First-principles data

[HISS] O_i near the SiO2/4H-SiC(11-20) interface, 1.4 Å into the 4H-SiC from interface 1, bonded to 2 Si at charge +2, bonded to 3 Si at charge -2, Fermi level at the VBM of 4H-SiC, against O2 molecules (remark: one site in one model; includes a wider rearrangement of the stack; the defect moves or rebonds away from this site; not checked against measurements): E_form(q = 0) = -1.22 eV, E_form(q = -1) = 2.93 eV, E_form(q = -2) = 6.71 eV